Computed values

hybrid DFT (HSE06) predicts that Mn2NiMoO6 (R3) (remark: doubtful) has a calculated band gap of 0.00 eV.
DFT (LDA) predicts that SO3 (P-421c) has a calculated band gap of 5.59 eV.
GAM gives AuCu2GaS4 (Fmm2) a calculated band gap of 0.00 eV.
HSE03 gives WMoCr2C2 (Pm) a calculated band gap of 0.00 eV.
evGW0@r2SCAN predicts that Pb3CdS2Se2 (R3m) ((11-20) in-plane biaxial strain of -2.25%) has a calculated band gap of 0.92 eV.
DFT (r2SCAN) predicts that SrGe2I6 (C2/m) (-1% biaxial strain in the (001) plane) has a calculated band gap of 2.51 eV.
hybrid DFT (HSE06) predicts that HgMg3S3Te (R3m) has a calculated band gap of 0.96 eV.
hybrid DFT (HSE06) gives LaPd4Al3 (C2/m) ((0001) in-plane biaxial strain of -1%) a calculated band gap of 0.00 eV.
DFT (r2SCAN) gives Mo2Co5NiAl4 (I4/mmm) a calculated band gap of 0.00 eV.
HSE06+D3(BJ) gives C6H12Se2 (P-1) a calculated band gap of 2.72 eV.
DFT (r2SCAN) predicts that CsRbNiBr5 (Imm2) has a calculated band gap of 0.55 eV.
hybrid DFT (HSE06) gives C6H8Cl2N2Ni (P2/c) (at 6 GPa) a calculated band gap of 3.49 eV.
hybrid DFT (HSE06) gives V11Co (Immm) (ε_[001] = +1.2%, uniaxial) a calculated band gap of 0.00 eV.
optB86b-vdW predicts that C24H18N6 (P-1) (at 0.5 GPa) has a calculated band gap of 0.20 eV.
OFR2 gives C10H14MgN4O8 (P-1) (at 2 GPa) a calculated band gap of 3.14 eV.
revPBE0 predicts that CdBe3S3Se (Pmm2) has a calculated band gap of 4.34 eV.
hybrid DFT (HSE06) gives Cs3AlF6 (I4/mmm) a calculated band gap of 7.65 eV.
DFT (r2SCAN) gives Fe5Co2Pd (I-4m2) (+1.5% biaxial strain in the (001) plane) a calculated band gap of 0.00 eV.
hybrid DFT (HSE06) gives Cd2SeTe (P3m1) (+3% shear strain between [0001] and [11-20]) a calculated band gap of 1.03 eV.
hybrid DFT (HSE06) gives LaTiO3 (P63/mmc) a calculated band gap of 0.00 eV. Experiment gives LaTiO3 (orthorhombic perovskite, Pnma) a band gap of 0.2 eV (Mott gap).
DFT (LDA) predicts that C23H6F10O2S2 (P-1) (at 2 GPa) has a calculated band gap of 1.09 eV.
HISS gives Pt8Zr (I4/mmm) a calculated band gap of 0.00 eV.
hybrid DFT (HSE06) gives Cs3ScF6 (Fm-3m) a calculated band gap of 8.25 eV.
WC predicts that Sr6TaO8 (Fm-3m) ((001) in-plane biaxial strain of -3%) has a calculated band gap of 0.00 eV.
hybrid DFT (HSE06) predicts that Mn2Hf2CSi2 (I4/mmm) has a calculated band gap of 0.00 eV.
PBEsol+DMFT gives Sc6CrIr5 (Immm) (at 3 GPa) a calculated band gap of 0.00 eV.
DFT (PBEsol) predicts that SnGe3Te4 (R-3m) (remark: doubtful: the gap is so narrow that the bands may be crossed or inverted) has a calculated band gap of 0.07 eV.
evGW@r2SCAN gives Mo3WO12 (Cm) a calculated band gap of 3.68 eV.
DFT (r2SCAN) gives MgHf2Ni4Al (P-3m1) (+1% biaxial strain in the (10-10) plane) a calculated band gap of 0.00 eV.
DFT (LDA) predicts that C12H4F4Cl2Se2 (P-1) (ε_[010] = -1.5%, uniaxial) has a calculated band gap of 1.47 eV.
DFT (PBEsol) predicts that SnSi7C8 (R3m) ((0001) in-plane biaxial strain of -1%) has a calculated band gap of 0.45 eV.
r2SCANh predicts that MgHg2Pb2Te5 (Imm2) has a calculated band gap of 1.23 eV.